First-principles data

Calculations on the (211) surface of Co2TaAl in Fm-3m with r²SCAN yield a work function of 4.1 eV.
Calculations on TiIn in P4/mmm with r²SCAN yield a density ρ of 7.04 g cm⁻³, a signed distance to the hull of all other phases (positive above) of -24 meV/atom, an atomization energy per atom of 3.80 eV atom⁻¹ and a Fermi-level density of states of 0.72 per eV per atom.
With r2SCAN+rVV10, we obtain for orthorhombic Sc₅SbSe₄ in No. 71 a magnetic moment of 0.0 Bohr magnetons per atom.
Calculations on spinel Rh₂CoO₄ with HSE06 yield a computed band-gap energy of 2.7 eV.
Calculations on cubic Ni₁₆Cr₆Si₇ in No. 225 with r²SCAN yield an E_f of -0.4 eV atom⁻¹.
Calculations on GdVO4 in I41/amd with HSE06 yield a computed smallest direct gap of 4.52 eV.
With AFQMC on cohesion (with the RPA's size correction), we obtain for gahnite (Al₂ZnO₄) an auxiliary-field QMC cohesive energy E_coh of 5.77 eV atom⁻¹ and a proportion of the cohesion energy arising from correlation effects of 31.1 %.
Calculations on tetragonal Al₂ZrGe in No. 119 with the RPA on the bulk modulus (on r2SCAN's orbitals) yield a B_0 (RPA) of 107.4 GPa.